CsCuCl3 (P63/mmc): theory against experiment

Lattice constant c. Calculations give 5.869 Å with DFT (PBEsol). Measurements give 6.141 Å (α, single crystal, 430 K, X-ray diffraction), 6.149 Å (α, single crystal, 470 K, X-ray diffraction) and 6.15 Å (α, hexagonal perovskite, 466 K).

Lattice constant a. Calculations give 7.041 Å with DFT (PBEsol). In the lab it is 7.212 Å (α, single crystal, 430 K, X-ray diffraction).